According to r2SCAN, an O atom (bonded to 4 In; 3.21 Å from the defect) at an O vacancy holding one H (charge +1; as H on metal; the missing O was bonded to 4 In; nearest metals In at 2.0 Å, In at 2.4 Å, In at 2.5 Å, In at 2.6 Å and In at 3.2 Å) in a-InGaO (In:Ga = 3:1) (remark: such values missed their lab check; a learned potential made the glass) has a quadrupole coupling C_Q of ¹⁷O of 3.63 MHz and a field-gradient asymmetry η of 0.39. According to r²SCAN+rVV10, the etch step (*NH)2(*O)SiF + HF(g) + HF(g) → (*NH)(*O)SiF2 + *NH2 + HF(g) (HF breaking the Si-N back bond, with a second HF as the proton's relay) on a-Si2N2O (1.7 NH2 nm⁻², 3.4 OH nm⁻², 3.4 NH nm⁻²) (Si center with initial d(Si–F) = 1.59 Å, d(Si–O) = 1.64 Å and d(Si–N) = 1.69, 1.71 Å, breaking the 1.71 Å bond, cell area 1.18 nm²) (remark: one patch of a glass that a learned potential made; one site of one small amorphous model; the saddle covers only a later part of the step; the saddle covers only part of the step; the surface is metastable, as it has a lower form) has a change in the cell's outward dipole (at the transition state, from the surface before the step) of -0.47 e Å, a Hirshfeld charge of the reacting N atom (at the transition state) of -0.19 e and a Hirshfeld charge of the reacting Si atom (at the transition state) of 0.55 e. At the LAK ΔSCF on r²SCAN geometries level, a Ga atom (neighbours O at 1.79, 1.85 and 1.86 Å; H at 1.61 Å; nearest metal Zn at 2.97 Å; 1.61 Å from the defect) at an O vacancy holding one H (charge +1; as H on metal; the missing O was bonded to 2 Ga and 1 Zn; nearest metals Ga at 1.8 Å, Zn at 2.0 Å, Ga at 2.8 Å, In at 2.9 Å and In at 3.4 Å) in amorphous InGaZnO4 (remark: not checked against measurements; a learned potential made the glass; includes a lasting rearrangement of the glass; without the cell's charged background, about 0.2 eV higher per unit of positive charge) shows a core-level Ga 2p binding-energy shift (relative to its element's mean in the defect-free film) of -0.16 eV. At the PBEsol on HSE06 geometries level, a Na dopant on an In site (NaIn) in bixbyite In2O3 (space group Ia-3, No. 206) (charge -1, spin 1/2, on the In site with 6 O at a mean 2.18 Å, about C1 symmetry, nucleus: In with 6 O at 2.08 to 2.40 Å, 2.4 Å from the atom with the most spin) (remark: this charge is never the stable one; the isotropic part lacks core polarization) shows an isotropic ¹¹⁵In hyperfine coupling a of -145 MHz and an axial ¹¹⁵In hyperfine coupling b (A∥ = a + 2b) of 2.06 MHz. At the r²SCAN on r²SCAN+rVV10 geometries level, a Cl atom (bonded to Si, and to Ta of the surface) of intact adsorbed SiMe3Cl on distorted cubic TaN(100) without adsorbates (surface coverage 0.65 nm⁻²) (remark: the thin slab distorts; the surface is metastable, as it has a lower form; at best metastable, as a reacted form is lower; the hole is probably overscreened in this small cell) shows a Bader charge of Cl (with the core hole, counting its charge) of -0.14 e and an adsorbate's gain of Bader electrons with the core hole (which overstates the charge transfer) of 0.46. At the r²SCAN+rVV10 level, a surface O atom (bonded to Si, and to Hf of the adsorbate; 0.3 Å below the adsorbate-free surface's top heavy atom) beside the adsorbed product of the step O-Hf(NEtMe)3* → O-Hf(NEtMe)(NMeCHMe)* + HNEtMe (earlier: Hf(NEtMe)4 binds at O-H and loses NEtMe as HNEtMe) on α-cristobalite SiO2(101) with 4.9 single silanols per nm² (coverage 0.61 per nm²) (remark: the product may have lower forms) shows a bond length O-Si of 1.59 Å and a bond length O-Hf (to the adsorbate) of 2.00 Å. At the PBE0-D3(BJ)//ωB97X-D3(BJ) level, the silylation channel of the gas-phase SiHCl3 + SiH4 reaction leading to SiH3SiHCl2 + HCl (remark: not checked against measurements) shows an activation enthalpy at 298 K (from separated reactants, singlet path) of 223.7 kJ/mol. According to r²SCAN+rVV10, the reaction SiH2Cl2(g) → SiH2Cl* + Cl* (dissociative adsorption) at the two atoms of one dimer (bare Si and bare Si) on otherwise hydrogen-terminated silicon (001)-(2×1) with one antimony atom just below the adsorption site (slab model with a 2.36 nm² lateral cell) (remark: not checked against measurements) has an adsorption energy before reaction (negative if bound) of -0.37 eV and a reaction energy (from the separated reactants to the product) of -1.48 eV. According to LAK on r²SCAN geometries, an O atom (bonded to 2 Ga and 1 Zn at 1.83 to 1.98 Å) in amorphous Ga-Zn oxide (Ga:Zn = 1:1) (defect-free, quenched sample 2) (remark: such values missed their lab check; a learned potential made the glass) has a quadrupole coupling C_Q of ¹⁷O of 3.77 MHz. At the HSE06 on r²SCAN+rVV10 geometries level, polar orthorhombic (Pca21) HfO2 ((011) film at 0% biaxial strain, uniform polarization reversal through the tetragonal structure) shows a computed band gap (at the transition state) of 6.44 eV. At the PBEsol ΔSCF on r²SCAN+rVV10 geometries level, a Cl atom (in Cl3Ti; bonded to Ti) of reacted TiCl4 (split into Cl3Ti (on Co and Si) and Cl (on Co and Si)) on adsorbate-free CoSi2(111) cut to expose an intact Si-Co-Si sandwich layer (surface coverage 0.91 nm⁻²) (remark: not checked against measurements; other products may be lower) shows a core-level Cl 2p3/2 binding-energy shift (relative to Cl bonded to Ti in gaseous TiCl4, after adding the adsorbate-free surface's work function) of -2.97 eV. According to harmonic transition-state theory on r²SCAN+rVV10//rev-vdW-DF2, the reaction Ir(Me-amd)* + H* → Ir* + HMe-amd* on Si-terminated IrSi(011) (axes b < a < c) (HMe-amd: N,N'-dimethylacetamidine, Me-amd: N,N'-dimethylacetamidinate) (remark: the same calculation in rev-vdW-DF2 missed its lab check on barriers; the saddle is only one stage's, and another may be higher; a lower minimum lies just before the saddle; DFT didn't follow the whole path) has a log10 of the forward rate constant in s⁻¹ (200 °C, per site at unit coverages) of -0.4, a log10 of the forward rate constant in s⁻¹ (300 °C, per site at unit coverages) of 1.9 and a log10 of the forward rate constant in s⁻¹ (400 °C, per site at unit coverages) of 3.5. According to HISS + transition-state theory with a kT/h prefactor, a near-interface Si dangling bond backed by three Si, Al2O3 on Si(001) (0.9 Å into the Si from interface 1, the upper (001) face of Si against Al2O3, total charge 0, reaction: Si• + H2O → Si-OH + H) (remark: one path at one site in one model; the bonds that change differ from those named; the released atom ends up bonded, not free; not checked against measurements) has a log10 of the zero-point-corrected reverse rate per second (at 125 °C) of -12.9 and a log10 of the zero-point-corrected reverse rate per second (at 400 °C) of -2.1. When Si (Fd-3m) is measured, the defect level below the conduction band is 0.045 eV (for N, donor, implanted nitrogen) and the defect level below the conduction band is 0.045 eV (for N, donor, electrical). At the HSE06 level, substitutional N (NSi) in Si (net magnetization 0 μB (q = +1), 1 μB (q = 0)) shows a transition level above valence band (+1/0) of 0.47 eV and a transition level below conduction band (+1/0) of 0.67 eV. At the transition-state theory on optB88-vdW//r²SCAN+rVV10 (no better than guessing on published processes) level, the initial uptake of HfCl4 after the inhibitor trimethoxy(phenyl)silane (100 Pa; a full layer wherever it stays) on bare W(110) vs. amorphous Si3N4 (4.3 nm⁻² NH2, 4.3 nm⁻² NH) (under 10 Pa of precursor) (remark: r2SCAN+rVV10 missed its lab check on sticking probabilities; first steps on ideal surfaces, not a film's selectivity; one patch of a glass that a learned potential made; the slab has a lower form; this approach missed its lab check on selectivity; uptake on Si3N4 may be too high; uptake on W(110) may be too high) shows a log10 of the uptake rate on W(110) over that on Si3N4 (150 °C) of 0.0, a log10 of the uptake rate on W(110) over that on Si3N4 (250 °C) of 0.0 and a log10 of the uptake rate on W(110) over that on Si3N4 (350 °C) of -0.5. At the harmonic transition-state theory on RPBE//rev-vdW-DF2 level, the reaction MoCp2* → Mo(Cp)* + (Cp)* on Si-terminated tetragonal MoSi2(112) (remark: the surface itself rearranges; the saddle is mainly another motion than the bond's breaking) shows a log10 of the backward rate constant in s⁻¹ (300 °C, per site at unit coverages) of -5.6. At the a mean-field microkinetic model on rev-vdW-DF2 (worse than guessing on published processes) level, TiSi2 growth on the Si-terminated (111) surface of C54-phase TiSi2 by thermal ALD with Ti(CH3CH(CH3)O)4 first and SiH2I2 second (doses: 10 Pa for 2 s then 100 Pa for 10 s, with 5 s purges) (remark: this model missed its lab check; the model has no sink for the precursor's carbon, so any that stays limits growth; saturation is unsure, as dense layers rebuild the surface; no growth of TiSi2, with solid C favoured; that may be false, as this functional puts deposition too far uphill) shows a net Si growth per cycle (200 °C) of 0.00 atoms/nm² and a net Ti growth per cycle (200 °C) of 0.00 atoms/nm². According to scalar-relativistic CCSD(T), a pair of neutral Ca and Zr atoms in vacuum (lowest electronic state found, relative to the separated-atom limit) (remark: not checked against measurements) has an interaction energy (0.4 Å apart) of 2721.0 eV, an interaction energy (0.45 Å apart) of 1936.7 eV, an interaction energy (0.5 Å apart) of 1425.7 eV, an interaction energy (0.6 Å apart) of 832.4 eV, an interaction energy (0.7 Å apart) of 512.7 eV and an interaction energy (0.8 Å apart) of 322.6 eV. According to LAK + Boltzmann transport with a constant mean free path, Ti2PbC (space group P63/mmc) (r2SCAN structure) (remark: the same calculation in r2SCAN missed its lab check; so anisotropic that a polycrystal's value can lie far from the mean) has an apparent carrier density from the size of the mean Hall coefficient at 295 K of 2.69 ×10²² cm⁻³ and a Hall mobility at 295 K per nm of mean free path of 1.86 cm²/(V s). According to r2SCAN, a substrate-free layer, 0.47 nm thick, parallel to the (10-10) plane of Os (space group P63/mmc, No. 194) (4 atomic layers, both surfaces Os-terminated and cleaved 0.79 Å above the next layer, T = 300 K, transport along [0001]) (remark: not checked against measurements) has a ballistic conductance per width (Fermi level shifted by -0.2 eV) of 9.70 G₀/nm, a ballistic conductance per width (Fermi level shifted by -0.1 eV) of 9.30 G₀/nm, a ballistic conductance per width (Fermi level shifted by +0.1 eV) of 10.6 G₀/nm and a ballistic conductance per width (Fermi level shifted by +0.2 eV) of 9.54 G₀/nm. At the CCSD(T)//ωB97X-D3(BJ) level, the loss of Br⁻ from SbO2Br on gas-phase electron attachment to leave neutral SbO2 (remark: not checked against measurements) shows a thermochemical threshold energy at 0 K of -1.10 eV. At the PBEsol ΔSCF on HSE06 geometries level, a C atom (bonded to 3 Si at 1.76 to 1.77 Å; 3.2 Å from the defect's centre; 1.5 Å into the 4H-SiC from the interface at the Si face (0001) of 4H-SiC) at a regular C-C bond with added H (charge -1; 0.5 Å into the 4H-SiC from the interface at the Si face (0001) of 4H-SiC) in a stack of SiO2/4H-SiC (polar faces, model 4) (remark: atoms' shifts narrowly missed their lab check; one small model of the interface; the named bond stays whole, and another breaks) shows a core-level C 1s binding-energy shift (relative to the mean line inside the 4H-SiC without the defect) of -2.29 eV, an initial-state part of the C 1s shift (relative to the mean line inside the 4H-SiC without the defect) of -2.28 eV and a final-state (screening) part of the C 1s shift (relative to the mean line inside the 4H-SiC without the defect) of -0.01 eV. According to HSE06 on r²SCAN+rVV10 geometries, an antiparallel bilayer of GaSe in AbbA CbbC stacking (sites lettered from the bottom, anions in capitals) (remark: not checked against measurements) has a computed band gap of 2.45 eV. According to r²SCAN+rVV10, t-Hf0.5Zr0.5O2 (space group P42/nmc) with 12.5% Nb on the cation sublattice and 3.12% compensating cation vacancies per cation site (fully relaxed Zr14Hf13Nb4O64 supercell, one special quasi-random structure) (remark: the tetragonal cell is distorted, and is tetragonal only on average) has a mean Bader charge of Nb of 2.86 e, a mean Bader charge of Hf of 2.75 e, a mean Bader charge of Zr of 2.69 e and a mean Bader charge of O of -1.32 e.